triclinic SnPb2Si3C4Ge2 (space group P1, triclinic)
functional: r²SCAN
formation energy: 0.61 eV per atom